1. hexagonal WSeTe [P6₃mc]: rev-vdW-DF2 calculated band gap Eg 0.9 eV
2. hcp Mg [P63/mmc]: DFT (LDA) average DOS within approximately ±0.2 eV of the Fermi level 0.415 states/eV per atom, average vF 9.748 10⁵ m/s
3. monoclinic Se (selenium) [C2/m], pressurized to 1.5 GPa: DFT (r2SCAN) longest Se–neighbour distance in the first coordination sphere 3.092 Å, relative volume variation -2.599 %
4. HfTi2VO8 [P-4m2], +2.4% biaxial strain in the (001) plane: DFT-PBEsol average DOS within approximately ±0.4 eV of the Fermi level 0.279 states/eV per atom, spin polarisation in the vicinity of the Fermi level 76.96 %, maximum site-projected spin moment 0.835 Bohr magnetons, avg. in-plane stress (+ = tension) 7.074 GPa
5. Na6Cl5Br [Cmmm], -1% biaxial strain in the (010) plane: DFT-PBE mean atomic volume 23 Å3/atom
6. orthorhombic NiIn₄ [Ccce], biaxially strained by +1% in the (001) plane: DFT-PBEsol average DOS within approximately ±0.4 eV of the Fermi level 0.475 states/eV per atom, strain energy Es 1.818 meV/atom, avg. in-plane stress (+ = tension) 1.347 GPa
7. B2 TiRu [Pm-3m]: PET-OMAD-S (machine-learned potential) GH 103.1 GPa, Young's modulus E in the Hill approximation 265.0 GPa, second-order elastic constant C11 396.4 GPa, second-order elastic constant C12 110.9 GPa, second-order elastic constant C44 82.69 GPa, Poisson's ratio (Voigt–Reuss–Hill average) 0.286
8. orthorhombic Sc₂InN₃ [Immm]: DFT-PBE bulk elastic modulus 179 GPa
9. trigonal MnFe₅ [P-3m1], biaxially strained by +1.5% in the (0001) plane: DFT (LDA) magnetic moment 1.8 μ_B/atom
10. orthorhombic ordered Mg₀.₂₅Zn₀.₇₅O [Pmm2], biaxially strained by -1% in the (001) plane: DFT-PBEsol strain energy Es 0.788 meV/atom, avg. in-plane stress (+ = tension) -1.008 GPa
11. orthorhombic Ag₅Au₃Sb₄ [Pmm2], keeping the Ag₅In₃Sb₄ lattice: DFT-PBEsol average nearest-neighbour interatomic distance 2.958 Å, average first-shell bond length around the Au site 3.087 Å
12. rhombohedral ordered InP₀.₅Sb₀.₅ [R3m]: revPBE+D3(BJ) formation energy per atom 0.0 eV/atom
13. orthorhombic SnHfO₄ [Cmmm]: rev-vdW-DF2 mean atomic volume 13 Å3/atom
14. tetragonal TiTaRu₂ [P4/mmm], biaxially strained by -1% in the (110) plane: optB88-vdW average DOS within approximately ±0.2 eV of the Fermi level 0.765 states/eV per atom, average vF 3.376 10⁵ m/s
15. In₂SbAsSe₃Te₃, nanosheet, keeping the Ga₂SbAsSe₃Te₃ lattice: DFT-PBE calculated band gap Eg 0.4 eV
16. Al2AsBi [P-4m2]: DFT (r2SCAN) elastic Debye temperature θD 282.1 K
17. RuNiAl4 [R-3m]: MACE-MPA-0 (machine-learned potential) mean atomic volume 16 Å3/atom
18. tetragonal ordered Ge₀.₇₅Sn₀.₂₅ [P-4m2], biaxially strained by -2% in the (100) plane: DFT-PBE average DOS within approximately ±0.2 eV of the Fermi level 0.062 states/eV per atom, strain energy Es 7.907 meV/atom, avg. in-plane stress (+ = tension) -2.342 GPa
19. double perovskite tricalcium tungstate, +1.6% biaxial (001) strain at constant perpendicular cell length: DFT-PBE avg. in-plane stress (+ = tension) 4.402 GPa
20. rhombohedral PbSnS₃ [R3m]: DFT-PBE (remark: doubtful: the gap is so narrow that the bands may be inverted) directionally averaged hole effective mass (harmonic mean) 1.025 mₑ
21. Zr₃SnS₈, nanosheet: DFT-PBE ionization energy 6.6 eV
22. hexagonal MoReTe₄ [P-6m2], pressurized to 8 GPa: optB88-vdW average DOS within approximately ±0.2 eV of the Fermi level 0.583 states/eV per atom
23. monoclinic K₃CoO₃ [C2/m]: PBE+U unit-cell parameter a 7.249 Å, b lattice parameter 11.16 Å, c-axis lattice parameter 6.455 Å, conventional unit cell angle β 100.9 °
24. CTe3O [Cm]: rev-vdW-DF2 average DOS within approximately ±0.2 eV of the Fermi level 0.313 states/eV per atom